compound  space group  system  method  remark  result  experiment
WMoSSe3  #156  +4.5% shear, axes [1-100] and [11-20]  GFN1-xTB (tight binding)  doubtful  effective mass of electrons 0.93 mₑ  -
YRh2Si2  #139  under 2 GPa pressure  GGA-PBEsol  -  lowest zone-center optical phonon frequency (negative if imaginary) 142.0 cm⁻¹  -
Ru2CoNiAl4  #65  -  GGA-PBEsol  -  density of states N(E) averaged over approximately E_F ± 0.2 eV 0.470 states/eV per atom  -
BaSrHf2O6  #225  -  SCAN  -  effective mass of electrons 0.49 mₑ  -
Hf2ZrTiS8  P2/m  -  PBE+D3(BJ)  -  calculated band gap 0.3 eV  -
HfSe2  #194  -  r2SCAN+rVV10  without LO-TO splitting  highest phonon wavenumber at q = 0 (without LO–TO splitting) 236 cm⁻¹  -
NiZnCr3O8  #36  -  PBE+U  -  a 5.927 Å; b-axis length 10.10 Å; c-axis length 9.411 Å  -
Hf2S  #194  biaxially strained by +1% in the (11-20) plane  PET-OMat-S (machine-learned potential)  -  atomic volume 20 Å^3/atom  -
SrCaTi2O6  #99  -  HSE03  -  calculated band gap 3.1 eV  -
CdCuSb  #216  -  PBE+D3  -  density of states N(E) averaged over approximately E_F ± 0.2 eV 0.311 states/eV per atom; Fermi velocity averaged over the Fermi surface 8.600 10⁵ m/s  -
Hf3Nb2Te10  #164  constrained to the Hf3V2Te10 lattice  GGA-PBE  -  calculated band gap 0.0 eV  -
Sn3GeSi2N8  #6  under biaxial strain of +2.4% in the (001) plane, other dimensions fixed  GGA-PBEsol  -  average nearest-neighbour interatomic distance 1.861 Å; shortest bond length from Sn to its first coordination sphere 2.006 Å; longest Sn–X distance (X = first-shell neighbor) 2.122 Å  -
Mg6Zn2BN  #123  -  GGA-PBE  -  a 4.447 Å; c-axis length 8.819 Å; density ρ 2.870 g/cm³; average nearest-neighbour interatomic distance 2.360 Å  -
GaAl2As3  #156  -  GGA-PBEsol  -  a 4.014 Å; c-axis length 9.827 Å; density ρ 4.221 g/cm³; average nearest-neighbour interatomic distance 2.456 Å  -
Zr8Mo4CN3  #164  -  r²SCAN  -  atomic volume 16 Å^3/atom  -
TaNbO5  #12  ε_[010] = +2%, uniaxial  PET-OMat-S (machine-learned potential)  -  atomic volume 15 Å^3/atom  -
HfSnC2  #8  +1.5% shear, axes [010] and [001]  GGA-PBE  -  average nearest-neighbour interatomic distance 2.184 Å; shortest bond length from Hf to its first coordination sphere 2.178 Å; longest Hf–X distance (X = first-shell neighbor) 2.188 Å  -
Te3Cl2  #14  -  GLLB-SC  doubtful  effective mass of electrons 1.25 mₑ  -
Hf2ZrSnO8  #1  ε_[001] = +0.8%, uniaxial  GGA-PBEsol  -  elastic strain energy 0.468 meV/atom; stress along the uniaxial loading direction (positive for tension) 1.829 GPa  -
Zn5S2Te3  #160  ε_[1-100] = -2.25%, uniaxial  PET-OMAD-S (machine-learned potential)  -  atomic volume 24 Å^3/atom  -
Li2Si2O5  #37  -  SevenNet-l3i5 (machine-learned potential)  -  enthalpy of formation -2.6 eV atom⁻¹  formation enthalpy = -602.5 kcal/mol, or -2.903 eV/atom (298 K, crystalline, from the elements)
Mn4Te3Se  #221  -  DFT-LDA  not the ground state  magnetization M 2.2 μB/atom  -
WReS6  #123  -  PET-MAD-S 1.6 (machine-learned potential)  -  polycrystalline shear modulus in the Voigt-Reuss-Hill approximation 38.96 GPa; Young's modulus (Voigt–Reuss–Hill average) 106.6 GPa; c11 290.8 GPa; c12 62.20 GPa; c13 54.64 GPa; c33 291.1 GPa  -
Sb2Se3  #62  ε_[010] = -1.5%, uniaxial  PBE+D3  -  elastic strain energy 1.316 meV/atom; stress along the uniaxial loading direction (positive for tension) -0.998 GPa  -
Mo4S7Se  #156  under biaxial strain of -1.5% in the (0001) plane, other dimensions fixed  DFT-LDA  -  calculated minimum direct energy gap 1.553 eV  -
Ba2Hf7S16  #148  -  DFT-LDA  -  effective mass of electrons 1.64 mₑ  -
BiSb3Se3Te3  #160  -  PBE+D3(BJ)  -  atomic volume 29 Å^3/atom  -
Sn4Ge4Te9S3  #1  ε_[100] = -1.5%, uniaxial  rVV10  -  a 7.654 Å; b-axis length 8.061 Å; c-axis length 10.73 Å; density ρ 5.183 g/cm³; average nearest-neighbour interatomic distance 2.575 Å; shortest bond length from S to its first coordination sphere 2.279 Å  -
GaBP2  #115  -  GGA-PBEsol  -  c33 228.1 GPa; c44 100.7 GPa  -
BaFeCrF7  C2/c  -  PBE+U  -  enthalpy of formation -3.3 eV atom⁻¹  -
Na4Au3  #65  biaxially strained by +0.5% in the (001) plane  GGA-PBEsol  -  calculated band gap 0.0 eV  -
Sb2STe2  #160  under 3 GPa pressure  HSEsol  doubtful: the step to a band edge, which was taken from another method's bands, may not hold here  calculated band gap 0.3 eV  -